DFT results

## a free-standing (001) film of 6 cation layers cut from β (C2/m) Ga2O3, indexed on a 12.2 × 3.0 × 5.8 Å cell, 2×1 cell, with 4 H2O taken up on each face per 37 Å² cell
one-shot HSE06 on r²SCAN+rVV10 orbitals and geometries results
remark: not checked against measurements
energy relative to the bulk β (C2/m) phase and free H2O at 0 K: -134.5 meV per cation